At the rev-vdW-DF2 with HSE06 band edges level, interstitial boron (B_i) in rutile (TiO2) (atoms exchanged with reservoirs of the pure elements) (remark: a lower state may be missing; not checked against measurements) shows an E_form (EF at midgap) of -4.32 eV and a thermodynamically stable charge state at EF = E_VBM + Eg/2 of 3 e.
At the DFT-HSE06 level, hafnium on the lithium site (Hf_Li) in ferroelectric LiTaO3 (R3c) (atoms exchanged with reservoirs of the pure elements) (remark: a hybrid suits this metal reservoir poorly; not checked against measurements) shows an E_form (EF at midgap) of -4.66 eV, a thermodynamically stable charge state at EF = E_VBM + Eg/2 of 3 e, a ΔEf(q = +3) with the Fermi energy at the VBM of -12.89 eV and a ΔEf(q = +2) with the Fermi energy at the VBM of -7.72 eV.
According to r2SCAN with HSE06 band edges, boron on the gallium site (B_Ga) in ordered Ga0.125Al0.875N (Cm) (atomically ordered alloy, each species in equilibrium with its pure elemental phase) (remark: not checked against measurements) has an E_form (EF at midgap) of 0.59 eV and a thermodynamically stable charge state at EF = E_VBM + Eg/2 of 0.00 e.
According to rev-vdW-DF2 with HSE06 band edges, silver on the silicon site (Ag_Si) in sinoite (Si2ON2) (atoms exchanged with reservoirs of the pure elements) (remark: not converged with the cell's size; not checked against measurements) has an E_form (EF at midgap) of 8.44 eV and a thermodynamically stable charge state at EF = E_VBM + Eg/2 of -2 e.